Simulation summary

The reaction Ru(dmbd)(CO)3 → C9H9O3Ru* + H* (by C-H scission; Ru(dmbd)(CO)3 = tricarbonyl(2,3-dimethylbutadiene)ruthenium) at a full inhibitor layer of (dimethylamino)trimethylsilane (bound by SiMe3(NMe2) → SiC5H14N* + ½ H2; 1.9 per nm²) on clean (0001) surface of ruthenium (surface cell area 1.57 nm²) was studied in r²SCAN+rVV10 (remark: the inhibitors move aside, over an unknown barrier), where its Bader partial charge on the reacting C atom in the transition-state structure equals -0.17 e and its Bader partial charge on the reacting H atom in the transition-state structure equals -0.08 e.

Within optB88-vdW//r²SCAN+rVV10, the reaction C5H13O2Si* + H* → C3H8 + C2H6O2Si* at a full inhibitor layer of trimethoxy(propyl)silane (bound by Si(nPr)(OMe)3 + H* → SiC5H13O2* + CH4O; 2.5 per nm²) on a-HfO2 (6.7 OH/nm²) (surface cell area 1.19 nm²) (remark: r2SCAN+rVV10 missed its lab check on layers' densities and losses; one patch of a glass that a learned potential made) is found to have a ΔE‡ of 2.12 eV, a ΔE_rxn (adsorbed products) of -0.25 eV, a reaction energy including product desorption of 0.25 eV and a gaseous product desorption energy of 0.51 eV.

The etch step *Mo + *Br → MoBr(g) (the Mo is an adatom, and takes Br from the terrace) on Mo(110) with its terrace covered by 0.9 Br per nm² (1.12 nm² supercell) was studied in transition-state theory on rev-vdW-DF2//r²SCAN+rVV10 (remark: not checked against measurements; a higher saddle may lie on the way; a lower path may exist; the products lie above the transition state), where its log10 of the rate constant for crossing the barrier (in s⁻¹) at 25 °C equals 4.3, its log10 of the rate constant for crossing the barrier (in s⁻¹) at 250 °C equals 7.8 and its log10 of the rate constant for crossing the barrier (in s⁻¹) at 600 °C equals 9.7.

Within r²SCAN+rVV10 on rescaled r²SCAN geometries, N bound to the Si vacancy in orthorhombic NiSi (Pnma, #62) (N coordinated by 2 Si and 2 Ni, one Ni displaced from its lattice site onto the Si sublattice) (remark: not checked against measurements) is found to have a binding energy of interstitial nitrogen to the vacancy excluding ZPE (positive for attraction) of 0.73 eV and an energy released when the vacancy captures an interstitial N atom (positive if exothermic, with r²SCAN zero-point correction) of 0.73 eV.

β-Ga2O3:La (C2/m) with [La] = 3.2×10²¹ cm⁻³ (8.33% of the Ga sites) (neutral dopants periodically arranged on sites with 6-fold oxygen coordination, undoped lattice constants from r2SCAN, SOC omitted) was studied in HSE06 on r²SCAN geometries (remark: not checked against measurements; other states lie between the host-like edges), where its computed lowest unoccupied minus highest occupied band energy in the doped supercell over the k-point set equals 4.349 eV.

Phenol adsorbed on amorphous SiO2 with 4.1 OH per nm² (1.45 nm² cell, gas at 10 Pa) was studied in transition-state theory on ωB97M-V//r²SCAN+rVV10 (remark: not checked against measurements; one patch of a glass that a learned potential made; the reference surface relaxed to a lower form; the slab has a lower form), where its lg θ_eq for molecular adsorption at 250 °C, with no reactions considered equals -3.6.

epsilon-Ti2N (P42/mnm) (r2SCAN structure) was studied in r²SCAN + Boltzmann transport with a constant mean free path (remark: this method missed its lab check; so anisotropic that a polycrystal's value can lie far from the mean), where its Hall carrier concentration n_H at 295 K (from the magnitude of the mean R_H) equals 2.70 ×10²² cm⁻³ and its Hall mobility per nm of mean free path at 295 K equals 1.79 cm² V⁻¹ s⁻¹.

Within r²SCAN+rVV10//rev-vdW-DF2, cyclo[C(CHCH2)CCHCHCH] on Si-terminated IrSi(011) (axes b < a < c) (remark: the same calculation in rev-vdW-DF2 missed its lab check) is found to have a reaction energy of formation from gaseous CH4 and gaseous H2 of 7.78 eV.

Within ωB97M-V without VV10//ωB97X-D3(BJ), gaseous YH(OEt)2 (name: diethoxohydridoyttrium) is found to have a permanent electric dipole moment of 2.86 D.

Ta(i) migration in zinc-blende SiGe (F-43m, #216) (an ordered alloy, path: the lowest for long-range travel, charge +1) was studied in r2SCAN (remark: not checked against measurements), where its activation energy for migration under hydrostatic strain, volume change -1.5% equals 2.122 eV, its activation energy for migration under hydrostatic strain, volume change +1.5% equals 1.893 eV, its migration energy at -2% biaxial strain in the (001) plane for the most favorable orientation equals 2.144 eV, its migration energy at +2% biaxial strain in the (001) plane for the most favorable orientation equals 1.785 eV, its E_m under [110] uniaxial stress at -1% strain (most favourable orientation) equals 2.025 eV and its E_m under [110] uniaxial stress at +1% strain (most favourable orientation) equals 1.916 eV.

the La_Al substitutional defect in an Mo(110)/amorphous Al2O3/Mo(110) metal-insulator-metal stack (amorphous Al2O3 region, 8.5 Å away from the last atomic plane of the electrode at interface 1, bonded to 4×O, 8.9×10¹³ cm⁻²) was studied in HSE06 (remark: one site in one model; includes a wider rearrangement of the stack; a hybrid's energy for a metal is a doubtful reference; not checked against measurements), where its formation energy at the electrode's Fermi level (against double hcp La and fcc Al) equals -1.43 eV.

gaseous CoCl2(C2H4) (name: dichloro(ethylene)cobalt) was studied in ωB97X-D3(BJ), where its zero-point energy equals 1.522 eV.

The reaction N-H* + TiCl4 → N-TiCl3* + HCl (first ligand exchange) on AlN(10-10) with Al-NH2 and N-H surface groups, one on each top Al and N atom (0.93 nm² supercell) was studied in ωB97M-V//r²SCAN+rVV10 (remark: not checked against measurements; other bonds change too), where its reaction energy from separated reactants to separated products equals -0.83 eV, its reaction energy from separated reactants to adsorbed products, before desorption equals -2.32 eV and its ΔE_des of the gaseous product equals 1.48 eV.

SiI4/Si(100)-(2×1)-H (one H bonded to each dimer atom) (molecularly adsorbed at 0.85 per nm²) was studied in HSE06-D3//r²SCAN+rVV10 (remark: not checked against measurements), where its adsorption energy, defined as E(adsorbate/surface) − E(surface) − E(free adsorbate) equals -0.77 eV.

an interstitial Co atom in organosilicate glass (SiCOH) with a single methyl group per Si (defect charge +2, E_F at mid-gap, mean over cells (lowest-energy site in each)) was studied in PBEsol on r²SCAN geometries (remark: not checked against measurements; the glass is a bond-switching model), where its solution energy referenced to bulk Co equals 5.78 eV and its insertion energy relative to an isolated Co atom equals -0.04 eV.

Within LDA on r²SCAN+rVV10 geometries, a short-circuited TaC(111)/Hf0.5Zr0.5O2(001)/TaC(111) capacitor with a polar Pca2_1 film and Ta-terminated electrodes (thickness: 8 cation planes, alloy: ordered, electrodes: TaC (B1) strained to the film, model: abrupt single-domain, P reference: cubic fluorite) (remark: the same calculation in HSE06 missed its lab check) is found to have a φ_Bn at the interface where P points from the electrode into the film of 0.85 eV, an electron injection barrier at the electrode to which the polarization points of 1.39 eV, a Φ_p (P pointing away from the interface) of 3.16 eV and a Schottky barrier for holes Φ_Bp (P toward the contact) of 2.63 eV.

Within PBE0-D3(BJ), the gas-phase reaction FeCpEt(CO)2 → FeCp(CO)2 + Et is found to have a bond strength as the dissociation enthalpy at T = 298 K of 152.9 kJ mol⁻¹ and a ΔrS(298 K, 1 bar) of 205 J/(mol K).

Within PBE0-D3(BJ)//ωB97X-D3(BJ), the gas-phase dissociative ionization e⁻ + YCl3(NCMe) → YCl3⁺ + MeCN + 2 e⁻ (NCMe: acetonitrile) (remark: not checked against measurements) is found to have a thermodynamic threshold energy at 0 K of 11.74 eV.

an isolated neutral Cl–Sc atom pair (energies in the center-of-mass system, collision at zero impact parameter, lowest state found) was studied in scalar-relativistic CCSD(T) (remark: not checked against measurements), where its turning-point distance for a collision energy of 1 eV equals 1.670 Å, its turning-point distance for a collision energy of 3 eV equals 1.608 Å, its turning-point distance for a collision energy of 10 eV equals 1.458 Å, its turning-point distance for a collision energy of 30 eV equals 1.240 Å, its turning-point distance for a collision energy of 100 eV equals 0.948 Å and its turning-point distance for a collision energy of 300 eV equals 0.711 Å.

Within r²SCAN+rVV10, a free-standing (011) film of 8 cation layers cut from polar orthorhombic (Pca21) ZrO2 (polar axis c, in-plane lattice relaxed, with areas as cut, with 1 × (OH⁻ added on the positive face and H⁺ added on the negative face) per 38 Å² cell) (remark: not checked against measurements) is found to have an eff. coordination no., cation layer 7 from the positive-polarization side of 6.8 and an eff. coordination no., cation layer 8 from the positive-polarization side of 5.3.

Within HSE06, nitrogen substituting for oxygen in amorphous indium zinc oxide with In:Zn = 1:3 (O site originally coordinated by three Zn at 1.96, 1.96 and 1.99 Å and one In at 2.18 Å) (remark: a learned potential made the glass; not checked against measurements, and a related check on crystals missed; a single hole may be bound too weakly; one site in one model; may include the glass's own relaxation) is found to have an effective two-electron correlation energy (U_eff) of 0.26 eV.

A surface Ti atom (bonded to 7 Si, and to O of the adsorbate; 0.1 Å above the adsorbate-free surface's top heavy atom; one of 2 alike) beside intact adsorbed RuO4 on TiSi2(001) (Strukturbericht C54, clean surface) (adsorbate coverage of 0.64 per nm²) was studied in PBEsol ΔSCF on r²SCAN+rVV10 geometries (remark: its lab check passed, but had no case like this; the thin slab distorts; the surface is metastable, as it has a lower form; partly dissociated, with a bond stretched by over 18%; at best metastable, as a reacted form is lower; a bond of the surface opens), where its Ti 2p3/2 core-level shift with respect to the substrate line equals 0.75 eV.

Within RPBE on rescaled r²SCAN geometries, the H_i-O_i defect pair in cubic Cu (Fm-3m, #225) (108-atom host supercell, solutes separated by 5.08 Å, no host atom adjacent to both, 6 copper atoms around H and 6 around O) (remark: not checked against measurements) is found to have a binding energy of the complex (positive if association is favoured) of 0.001 eV.

a free-standing slab model of the anatase (I41/amd) TiO2 (110) surface containing 12 cation layers (clean surface) was studied in HSE06 on r²SCAN+rVV10 geometries (remark: not checked against measurements; these methods wrongly put other TiO2 phases below rutile), where its total energy referenced to the bulk rutile structure (space group P42/mnm) equals 233.5 meV per cation and its bulk transformation energy from rutile (P42/mnm) to the polymorph from which the slab was cut equals -91.7 meV per cation.